Simulation summary

rhombohedral KSbF$_6$ (potassium hexafluoroantimonate(V)) (R-3, no. 148); N12 (remark: without LO-TO splitting); highest-frequency Γ mode without LO–TO splitting: 653 cm-1
rhombohedral IrBO$_3$ (R-3c, no. 167); TM (remark: doubtful); hole effective mass m$_h$* harmonically averaged over directions: 2.006 m₀
AgIn3As2Te2 (P-4m2), +2.25% shear strain between [001] and [100]; PBE0; computed smallest direct gap: 0.771 eV
rhombohedral ordered In$_{0.5}$Ga$_{0.5}$S$_{0.75}$Se$_{0.25}$ (R3m, no. 160); rev-vdW-DF2; hole effective mass m$_h$* harmonically averaged over directions: 0.260 m₀